compound & space group & case & method & remark & result \\
\hline
2H-WSe$_{2}$ & - & free holes & HSE06 + SOC & - & thermopower at 600 K for a doping level of 1e+18 cm⁻³ 614 μV K⁻¹; thermopower at 600 K for a doping level of 1e+19 cm⁻³ 416 μV K⁻¹; thermopower at 600 K for a doping level of 1e+20 cm⁻³ 226 μV K⁻¹; thermopower at 600 K for a doping level of 1e+21 cm⁻³ 62 μV K⁻¹ \\
InSe & I4/mmm & electrons & HSE06 + SOC & - & thermopower at 600 K for a doping level of 1e+18 cm⁻³ -44 μV K⁻¹; thermopower at 600 K for a doping level of 1e+19 cm⁻³ -132 μV K⁻¹; thermopower at 600 K for a doping level of 1e+20 cm⁻³ -156 μV K⁻¹; thermopower at 600 K for a doping level of 1e+21 cm⁻³ -41 μV K⁻¹ \\
orthorhombic LaYO$_{3}$ & Imma & negative charge carriers (e⁻) & r2SCAN + SOC & - & thermopower at 600 K for a doping level of 1e+18 cm⁻³ -610 μV K⁻¹; thermopower at 600 K for a doping level of 1e+19 cm⁻³ -413 μV K⁻¹; thermopower at 600 K for a doping level of 1e+20 cm⁻³ -225 μV K⁻¹; thermopower at 600 K for a doping level of 1e+21 cm⁻³ -83 μV K⁻¹ \\
orthorhombic BaNb$_{2}$O$_{4}$ & Pbcm & free holes & HSE06 + SOC & - & thermopower at 600 K for a doping level of 1e+18 cm⁻³ 517 μV K⁻¹; thermopower at 600 K for a doping level of 1e+19 cm⁻³ 321 μV K⁻¹; thermopower at 600 K for a doping level of 1e+20 cm⁻³ 144 μV K⁻¹; thermopower at 600 K for a doping level of 1e+21 cm⁻³ 48 μV K⁻¹ \\
hexagonal KAs$_{4}$O$_{6}$(N$_{3}$) & P6/mmm & free holes & HSE06 + SOC & - & thermopower at 600 K for a doping level of 1e+18 cm⁻³ 745 μV K⁻¹; thermopower at 600 K for a doping level of 1e+19 cm⁻³ 546 μV K⁻¹; thermopower at 600 K for a doping level of 1e+20 cm⁻³ 348 μV K⁻¹; thermopower at 600 K for a doping level of 1e+21 cm⁻³ 149 μV K⁻¹ \\
monoclinic Sc$_{2}$S$_{3}$ & C2/c & free holes & HSE06 + SOC & - & thermopower at 600 K for a doping level of 1e+18 cm⁻³ 579 μV K⁻¹; thermopower at 600 K for a doping level of 1e+19 cm⁻³ 385 μV K⁻¹; thermopower at 600 K for a doping level of 1e+20 cm⁻³ 218 μV K⁻¹; thermopower at 600 K for a doping level of 1e+21 cm⁻³ 116 μV K⁻¹ \\
Ca4Ta6O19 & I23 & holes & HSE06 + SOC & - & thermopower at 600 K for a doping level of 1e+18 cm⁻³ 798 μV K⁻¹; thermopower at 600 K for a doping level of 1e+19 cm⁻³ 600 μV K⁻¹; thermopower at 600 K for a doping level of 1e+20 cm⁻³ 402 μV K⁻¹; thermopower at 600 K for a doping level of 1e+21 cm⁻³ 207 μV K⁻¹ \\
Cu2SO4 & Fddd & electrons & HSE06 + SOC & - & thermopower at 600 K for a doping level of 1e+18 cm⁻³ -562 μV K⁻¹; thermopower at 600 K for a doping level of 1e+19 cm⁻³ -365 μV K⁻¹; thermopower at 600 K for a doping level of 1e+20 cm⁻³ -179 μV K⁻¹; thermopower at 600 K for a doping level of 1e+21 cm⁻³ -51 μV K⁻¹ \\
hexagonal ZnO & P6$_{3}$mc & negative charge carriers (e⁻) & HSE06 + SOC & - & thermopower at 600 K for a doping level of 1e+19 cm⁻³ -215 μV K⁻¹; thermopower at 600 K for a doping level of 1e+20 cm⁻³ -75 μV K⁻¹ \\
cubic Mg$_{4}$P$_{6}$N$_{12}$Te & I-43m & free holes & HSE06 + SOC & - & thermopower at 600 K for a doping level of 1e+18 cm⁻³ 767 μV K⁻¹; thermopower at 600 K for a doping level of 1e+19 cm⁻³ 568 μV K⁻¹; thermopower at 600 K for a doping level of 1e+20 cm⁻³ 370 μV K⁻¹; thermopower at 600 K for a doping level of 1e+21 cm⁻³ 174 μV K⁻¹ \\
VO2F & Pnma & electrons & HSE06 + SOC & - & thermopower at 600 K for a doping level of 1e+18 cm⁻³ -798 μV K⁻¹; thermopower at 600 K for a doping level of 1e+19 cm⁻³ -600 μV K⁻¹; thermopower at 600 K for a doping level of 1e+20 cm⁻³ -403 μV K⁻¹; thermopower at 600 K for a doping level of 1e+21 cm⁻³ -213 μV K⁻¹ \\
hexagonal La(CO$_{3}$)F & P-62m & negative charge carriers (e⁻) & r2SCAN + SOC & The electrons are so heavy that they may hop rather than move in bands, which the calculation assumes & thermopower at 600 K for a doping level of 1e+18 cm⁻³ -863 μV K⁻¹; thermopower at 600 K for a doping level of 1e+19 cm⁻³ -665 μV K⁻¹; thermopower at 600 K for a doping level of 1e+20 cm⁻³ -467 μV K⁻¹; thermopower at 600 K for a doping level of 1e+21 cm⁻³ -269 μV K⁻¹ \\
tetragonal BaAg$_{2}$Hg$_{2}$O$_{4}$ & P4/nbm & negative charge carriers (e⁻) & HSE06 + SOC & - & thermopower at 600 K for a doping level of 1e+18 cm⁻³ -438 μV K⁻¹; thermopower at 600 K for a doping level of 1e+19 cm⁻³ -246 μV K⁻¹; thermopower at 600 K for a doping level of 1e+20 cm⁻³ -92 μV K⁻¹ \\
Ta3Sb & Pm-3n & electrons & r2SCAN + SOC & The undoped crystal's own electrons and holes change the coefficient by 10 μV/K or more up to 10²¹ per cm³ at 300 K, up to 10²¹ at 600 K and up to 10²¹ at 900 K, and the second set's often at heavier doping and lower temperature too. Those values, of which some even have their sign reversed, hang on the overlap, and on giving electrons and holes the same relaxation time. HSE06 gives these bands no gap & thermopower at 600 K for a doping level of 1e+18 cm⁻³ 12 μV K⁻¹; thermopower at 600 K for a doping level of 1e+19 cm⁻³ 12 μV K⁻¹; thermopower at 600 K for a doping level of 1e+20 cm⁻³ 9 μV K⁻¹; thermopower at 600 K for a doping level of 1e+21 cm⁻³ -20 μV K⁻¹ \\
BaCa2Y6O12 & P-6 & electrons & HSE06 + SOC & - & thermopower at 600 K for a doping level of 1e+18 cm⁻³ -617 μV K⁻¹; thermopower at 600 K for a doping level of 1e+19 cm⁻³ -419 μV K⁻¹; thermopower at 600 K for a doping level of 1e+20 cm⁻³ -223 μV K⁻¹; thermopower at 600 K for a doping level of 1e+21 cm⁻³ -26 μV K⁻¹ \\
Cu2CdSnSe2S2 & Fmm2 & electrons & HSE06 + SOC & - & thermopower at 600 K for a doping level of 1e+18 cm⁻³ -324 μV K⁻¹; thermopower at 600 K for a doping level of 1e+19 cm⁻³ -149 μV K⁻¹; thermopower at 600 K for a doping level of 1e+20 cm⁻³ -51 μV K⁻¹ \\
stibnite Sb2S3 & Pnma & holes & r2SCAN + SOC & - & thermopower at 600 K for a doping level of 1e+18 cm⁻³ 684 μV K⁻¹; thermopower at 600 K for a doping level of 1e+19 cm⁻³ 486 μV K⁻¹; thermopower at 600 K for a doping level of 1e+20 cm⁻³ 295 μV K⁻¹; thermopower at 600 K for a doping level of 1e+21 cm⁻³ 128 μV K⁻¹ \\
TiGeO3 & I4/m & electrons & r2SCAN+U + SOC & - & thermopower at 600 K for a doping level of 1e+18 cm⁻³ -613 μV K⁻¹; thermopower at 600 K for a doping level of 1e+19 cm⁻³ -415 μV K⁻¹; thermopower at 600 K for a doping level of 1e+20 cm⁻³ -223 μV K⁻¹; thermopower at 600 K for a doping level of 1e+21 cm⁻³ -55 μV K⁻¹ \\
monoclinic La$_{2}$Si$_{2}$O$_{7}$ & C2/m & negative charge carriers (e⁻) & HSE06 + SOC & - & thermopower at 600 K for a doping level of 1e+18 cm⁻³ -516 μV K⁻¹; thermopower at 600 K for a doping level of 1e+19 cm⁻³ -320 μV K⁻¹; thermopower at 600 K for a doping level of 1e+20 cm⁻³ -143 μV K⁻¹; thermopower at 600 K for a doping level of 1e+21 cm⁻³ -96 μV K⁻¹ \\
orthorhombic KGaH$_{2}$ & Cmcm & free holes & HSE06 + SOC & - & thermopower at 600 K for a doping level of 1e+18 cm⁻³ 680 μV K⁻¹; thermopower at 600 K for a doping level of 1e+19 cm⁻³ 481 μV K⁻¹; thermopower at 600 K for a doping level of 1e+20 cm⁻³ 281 μV K⁻¹; thermopower at 600 K for a doping level of 1e+21 cm⁻³ 69 μV K⁻¹ \\
cubic Li$_{2}$ZnSn & Fm-3m & negative charge carriers (e⁻) & r2SCAN + SOC & The undoped crystal's own electrons and holes change the coefficient by 10 μV/K or more up to 10²¹ per cm³ at 300 K, up to 10²¹ at 600 K and up to 10²¹ at 900 K, and the second set's often at heavier doping and lower temperature too. Those values, of which some even have their sign reversed, hang on the overlap, and on giving electrons and holes the same relaxation time. r2SCAN can close a real gap. HSE06 gives these bands no gap & thermopower at 600 K for a doping level of 1e+18 cm⁻³ 5 μV K⁻¹; thermopower at 600 K for a doping level of 1e+19 cm⁻³ 5 μV K⁻¹; thermopower at 600 K for a doping level of 1e+20 cm⁻³ 5 μV K⁻¹; thermopower at 600 K for a doping level of 1e+21 cm⁻³ 4 μV K⁻¹ \\
MgCdTeSe & R3m & holes & r2SCAN + SOC & - & thermopower at 600 K for a doping level of 1e+18 cm⁻³ 530 μV K⁻¹; thermopower at 600 K for a doping level of 1e+19 cm⁻³ 333 μV K⁻¹; thermopower at 600 K for a doping level of 1e+20 cm⁻³ 149 μV K⁻¹; thermopower at 600 K for a doping level of 1e+21 cm⁻³ 46 μV K⁻¹ \\
orthorhombic MgCdTe$_{2}$ & Pmn2$_{1}$ & free holes & r2SCAN + SOC & - & thermopower at 600 K for a doping level of 1e+18 cm⁻³ 596 μV K⁻¹; thermopower at 600 K for a doping level of 1e+19 cm⁻³ 399 μV K⁻¹; thermopower at 600 K for a doping level of 1e+20 cm⁻³ 217 μV K⁻¹; thermopower at 600 K for a doping level of 1e+21 cm⁻³ 72 μV K⁻¹ \\
Li4WO5 & P-1 & electrons & r2SCAN + SOC & - & thermopower at 600 K for a doping level of 1e+18 cm⁻³ -794 μV K⁻¹; thermopower at 600 K for a doping level of 1e+19 cm⁻³ -596 μV K⁻¹; thermopower at 600 K for a doping level of 1e+20 cm⁻³ -397 μV K⁻¹; thermopower at 600 K for a doping level of 1e+21 cm⁻³ -197 μV K⁻¹ \\
monoclinic Zr$_{2}$O(AsO$_{4}$)$_{2}$ & C2/m & negative charge carriers (e⁻) & r2SCAN + SOC & - & thermopower at 600 K for a doping level of 1e+18 cm⁻³ -822 μV K⁻¹; thermopower at 600 K for a doping level of 1e+19 cm⁻³ -624 μV K⁻¹; thermopower at 600 K for a doping level of 1e+20 cm⁻³ -425 μV K⁻¹; thermopower at 600 K for a doping level of 1e+21 cm⁻³ -228 μV K⁻¹ \\
Ca2Nb2O7 & Fd-3m & electrons & HSE06 + SOC & - & thermopower at 600 K for a doping level of 1e+18 cm⁻³ -616 μV K⁻¹; thermopower at 600 K for a doping level of 1e+19 cm⁻³ -419 μV K⁻¹; thermopower at 600 K for a doping level of 1e+20 cm⁻³ -232 μV K⁻¹; thermopower at 600 K for a doping level of 1e+21 cm⁻³ -102 μV K⁻¹ \\
monoclinic Sr$_{5}$CaSe$_{6}$ & C2/m & free holes & r2SCAN + SOC & - & thermopower at 600 K for a doping level of 1e+18 cm⁻³ 598 μV K⁻¹; thermopower at 600 K for a doping level of 1e+19 cm⁻³ 400 μV K⁻¹; thermopower at 600 K for a doping level of 1e+20 cm⁻³ 212 μV K⁻¹; thermopower at 600 K for a doping level of 1e+21 cm⁻³ 79 μV K⁻¹ \\
Na2UW2O10 & P-1 & holes & HSE06 + SOC & The holes are so heavy that they may hop rather than move in bands, which the calculation assumes & thermopower at 600 K for a doping level of 1e+18 cm⁻³ 734 μV K⁻¹; thermopower at 600 K for a doping level of 1e+19 cm⁻³ 535 μV K⁻¹; thermopower at 600 K for a doping level of 1e+20 cm⁻³ 337 μV K⁻¹; thermopower at 600 K for a doping level of 1e+21 cm⁻³ 138 μV K⁻¹ \\
defect chalcopyrite HgIn$_{2}$Se$_{4}$ & - & free holes & HSE06 + SOC & - & thermopower at 600 K for a doping level of 1e+18 cm⁻³ 592 μV K⁻¹; thermopower at 600 K for a doping level of 1e+19 cm⁻³ 398 μV K⁻¹; thermopower at 600 K for a doping level of 1e+20 cm⁻³ 226 μV K⁻¹; thermopower at 600 K for a doping level of 1e+21 cm⁻³ 98 μV K⁻¹ \\
rock-salt LaP & Fm-3m & electrons & HSE06 + SOC & - & thermopower at 600 K for a doping level of 1e+18 cm⁻³ -92 μV K⁻¹; thermopower at 600 K for a doping level of 1e+19 cm⁻³ -140 μV K⁻¹; thermopower at 600 K for a doping level of 1e+20 cm⁻³ -120 μV K⁻¹ \\
tetragonal Li$_{2}$AgSn$_{2}$ & I4$_{1}$/amd & free holes & r2SCAN + SOC & The undoped crystal's own electrons and holes change the coefficient by 10 μV/K or more up to 10²¹ per cm³ at 300 K, up to 10²¹ at 600 K and up to 10²¹ at 900 K, and the second set's often at heavier doping and lower temperature too. Those values hang on the overlap, and on giving electrons and holes the same relaxation time. r2SCAN can close a real gap & thermopower at 600 K for a doping level of 1e+18 cm⁻³ 10 μV K⁻¹; thermopower at 600 K for a doping level of 1e+19 cm⁻³ 10 μV K⁻¹; thermopower at 600 K for a doping level of 1e+20 cm⁻³ 10 μV K⁻¹; thermopower at 600 K for a doping level of 1e+21 cm⁻³ 9 μV K⁻¹ \\
trigonal Ge$_{2}$Sb$_{2}$Se$_{5}$ & P-3m1 & free holes & r2SCAN + SOC & The undoped crystal's own electrons and holes change the coefficient by 10 μV/K or more up to 10¹⁸ per cm³ at 600 K and up to 10¹⁹ at 900 K, and the second set's often at heavier doping and lower temperature too. Those values hang on the gap, and on giving electrons and holes the same relaxation time. r2SCAN usually makes a gap too narrow. HSE06 gives these bands a gap of 0.38 eV & thermopower at 600 K for a doping level of 1e+18 cm⁻³ 246 μV K⁻¹; thermopower at 600 K for a doping level of 1e+19 cm⁻³ 334 μV K⁻¹; thermopower at 600 K for a doping level of 1e+20 cm⁻³ 202 μV K⁻¹; thermopower at 600 K for a doping level of 1e+21 cm⁻³ 83 μV K⁻¹ \\